Simulation summary

| Crystal | System | Functional | Remark | Classical thermal barrier for electron capture from the 1D configuration-coordinate model, starting charge state -2 [eV] |
|---|---|---|---|---|
| α-Al₂O₃ | oxygen vacancy defect complexed with a carbon-on-aluminum substitution, net spin 1 μB at charge -2 and 0 μB at charge -3, in a metastable form at charge -2 | DD-r2SCAN | it has rearranged away from the named sites; the same atoms are lower as another defect; one charge is never the lowest (negative U); a lower electronic state was found; the carrier changes its orbital on the way; one vibration describes it poorly; such barriers missed their lab check, and real ones can be far lower | 0.30 |